## Ba2 Bi2 O5 (P21/c, no. 14), N_O, Wyckoff site 2a, x = 0, y = 0, z = 0
r2SCAN with HSE06 band edges results
remark: further charges may be stable
PL FWHM (300 K, electron capture, initial charge 0): 0.50 eV

## F6 In2 Ti1 (C2/m, no. 12)
r2SCAN+U+rVV10 results
interlayer d-spacing of the bulk: 6.42 Å
nearest atom-pair distance across the interlayer gap: 3.34 Å

## bixbyite In2O3 (Ia-3), Si on In's site next to Si on In's site
HSE06 hybrid DFT results
pairing energy (positive if bound) for Fermi level at the host's own trapped hole's level: 0.70 eV
pairing energy (positive if bound) for Fermi level in the middle of the gap: 0.52 eV
pairing energy (positive if bound) for Fermi level at the conduction band minimum: 0.52 eV
pairing energy (positive if bound) for neutral pair from neutral constituents: 0.52 eV

## Ba2OSe (Pmn21), Se vacancy
DD-RSH-CAM results
remark: further charges may be stable
double donor level (+/2+) above Ev: 2.07 eV
double donor level (+/2+) below Ec: 1.56 eV
donor level (0/+) above Ev: 3.05 eV
donor level (0/+) below Ec: 0.58 eV

## cubic GaV4S8, (110) facet, top layer S, then S and V
r2SCAN meta-GGA results
surface energy γ: 0.60 J m⁻²

## CuNb3O8 (P21/c), (10-2) surface, ending in O over CuO
r2SCAN meta-GGA results
surface relaxation Δz of the outer O atoms (relative to the slab center, outward positive): 0.40 Å

## BaTe2 (I4/mcm), Ba vacancy, in the growth that favours it most
r2SCAN+rVV10 with HSE06 band edges results
remark: further charges may be stable
defect formation energy of the 0 charge state for EF at the valence band edge: 1.36 eV
defect formation energy of the -1 charge state for EF at the valence band edge: 1.41 eV
defect formation energy of the -2 charge state for EF at the valence band edge: 1.59 eV

## S2 Sr3 Te1 (Immm, no. 71), Cl_S, in the growth limit that most favours this defect
r2SCAN+rVV10 with HSE06 band edges results
defect formation energy of the +1 charge state for EF at the valence band edge: -2.49 eV
defect formation energy of the 0 charge state for EF at the valence band edge: 0.11 eV

## CaNiGa6 (P4/mmm), (102) surface, ending in Ga over 2 Ga
r2SCAN meta-GGA results
electron work function: 4.32 eV

## As3 Ca4 (Pbam, no. 55), O_As, 4g (0.14, 0.86, 0)
DD-RSH-CAM results
remark: further charges may be stable
donor level (0/+) above Ev: 1.15 eV
donor level (0/+) below Ec: 0.09 eV

## MnB4 (Immm), (001) surface, ending in 2 B over Mn
r2SCAN meta-GGA results
electron work function: 5.82 eV

## Se6 Sn2 Te1 (C2/m, no. 12), Sb_Sn, in the growth limit that most favours this defect
r2SCAN+rVV10 with HSE06 band edges results
defect formation energy of the +1 charge state for EF at the valence band edge: 0.09 eV
defect formation energy of the 0 charge state for EF at the valence band edge: 0.27 eV
defect formation energy of the -1 charge state for EF at the valence band edge: 0.57 eV